Within DFT-r2SCAN, interstitial hydrogen neighboring interstitial hydrogen in GaSb (gallium antimonide) (charge 0, C1 but nearly Cs symmetry, local vibrational mode: the highest of 4, mainly a stretch of H-H) is found to have a fraction of the mode's kinetic energy on the other of the two defect H atoms of 0.50, a fractional contribution of one of the defect's two hydrogen atoms to the kinetic energy of the mode of 0.50 and a vibration angle from a ⟨100⟩ direction for the other defect H atom of 24 degrees.
An aluminum-on-lanthanum substitution neighboring a lanthanum vacancy in A-lanthanum(III) oxide (charge -3, C1 but nearly Cs symmetry, local vibrational mode: the 3rd highest of 4) was studied in DFT-r2SCAN, where its fraction of the mode's kinetic energy localized on the defect's Al atom equals 0.41, its fraction of the mode's kinetic energy on one O atom 1.81 Å from the defect Al atom equals 0.38, its fraction of the mode's kinetic energy on one O atom 1.82 Å from the defect Al atom equals 0.11 and its inclination to the c axis of the motion of the aluminum atom in the defect equals 78 degrees.
Within DFT-r2SCAN, substitutional tin neighboring interstitial hydrogen in diamond (carbon) (charge +1, nearly C3v symmetry, local vibrational mode: the 2nd highest of 2, a bend or wag of H across its bond to C, 2-fold degenerate) is found to have a fraction of the mode's kinetic energy localized on the defect's H atom of 0.59, a normalized kinetic energy distribution (KED) weight of the C atom contributing most to the mode out of 5 nearby of 0.06, a fraction of the mode's kinetic energy on a C atom 1.03 Å from the defect's H atom of 0.06, a mode kinetic energy fraction on the 2nd-largest contributor of 5 nearby C atoms of 0.05, a mode kinetic energy fraction on the 3rd-largest contributor of 5 nearby C atoms of 0.05 and a fraction of the mode's kinetic energy on a nearby C atom (4th largest contribution among 5 such atoms) of 0.04.
B on Ga's site next to B on Ga's site in wurtzite GaN (P63mc) (charge +1, C1 symmetry, local vibrational mode: the 12th highest of 13 found about its light atoms, in a phonon gap) was studied in DFT-r2SCAN (remark: further local modes may be missing), where its fraction of the mode's kinetic energy on one N atom 1.53 Å from the defect B atom equals 0.24, its E_kin(atom)/E_kin(mode) for the defect B closer to its nearest N equals 0.20, its kinetic energy distribution (KED) fraction for the more strongly contributing of 2 N atoms located 1.52 Å from the defect B equals 0.18 and its fractional contribution to the mode's kinetic energy from the smaller contributor of 2 nitrogen atoms 1.52 Å from the defect's boron equals 0.17.
Within DFT-r2SCAN, substitutional carbon neighboring substitutional nitrogen in Ge (germanium) (at the measured lattice, charge 0, C3v symmetry, local vibrational mode: the 3rd highest of 3) (remark: the cell may be too small) is found to have a fraction of the mode's kinetic energy localized on the defect's C atom of 0.79, a squared amplitude of the normalized mass-weighted eigenvector on a Ge atom 2.00 Å from the defect C, largest of 3 such values of 0.04, a fraction of the mode's kinetic energy on a Ge atom 2.00 Å from the defect's C atom (2nd largest fraction among 3 such atoms) of 0.04, a squared amplitude of the normalised mass-weighted eigenvector on a Ge atom 2.00 Å from the defect C, 3rd largest of 3 such values of 0.04, a fraction of the mode's kinetic energy localized on the defect's N atom of 0.02 and a displacement angle θ relative to ⟨111⟩ (defect C) of 0 degrees.